Computed values

unpassivated (10-10) face of wurtzite ZnO, ordered monolayer of the phosphonic acid C11H26NO3P (R-PO(OH)2 → RPO3H* + H*, R = 11-aminoundecyl, H* on a surface anion), 2.98 molecules/nm², 1 per cell | BEEF-vdW on rev-vdW-DF2 geometries (remark: this kind of calculation missed its lab check; such changes were mostly too negative) | change in work function after coating, taken as the vacuum-level step with band bending neglected: -1.24 eV
bare Al(111), ordered monolayer of the amine C6H7N (R-NH2 → RNH2*, R = phenyl), 4.84 molecules per nm², 2 per cell | rev-vdW-DF2 (remark: this kind of calculation missed its lab check; such changes were mostly too negative; a thicker slab binds a little more weakly; not every molecule is bonded to the surface) | coating-induced work function change: -1.52 eV
clean rutile SnO2(110), ordered monolayer of C6H6O (R-OH → RO* + H*, R = phenyl, H* on a surface anion), 2.33 molecules/nm², 1 per cell | optB88-vdW on rev-vdW-DF2 geometries (remark: this kind of calculation missed its lab check; sensitive to the slab's thickness; such changes were mostly too negative) | change in work function after coating, taken as the vacuum-level step with band bending neglected: -1.39 eV